Computed values

(110)-oriented HfZr4Ag surface (P4/mmm, No. 123), thickness t = 8.8 Å by HISS => calculated energy band gap 0.00 eV
LiBa3Ta2O9 (P-3m1, No. 164), neutral B interstitial, vs. pure elements, 30 atoms/cell by rMS-RPBEl (remark: doubtful: it includes the strain energy of another functional's geometry) => E_form -3.64 eV
(11-20)-oriented Ti2AgCu3 surface (P3m1, No. 156), thickness t = 6.7 Å by HSE06 => calculated energy band gap 0.00 eV
(001)-oriented Sc3GeTe2 surface (Fddd, No. 70), thickness t = 12.0 Å by HSE06 => workfunction 3.61 eV